adsorbate-free Rh(111), surface Rh atom (bonded to 9 Rh, and to Cl of the adsorbate; 0.1 Å above the adsorbate-free surface's top heavy atom; one of 2 alike) beside intact adsorbed SiMeCl3, θ = 1.01 nm⁻²; PBEsol ΔSCF on r²SCAN+rVV10 geometries (remark: its lab check passed, but had no case like this; at best metastable, as a reacted form is lower); EB(Rh 3d5/2) (EF = 0, calibrated to one experimental line) 306.84 eV; Rh 3d5/2 core-level shift with respect to the substrate line -0.38 eV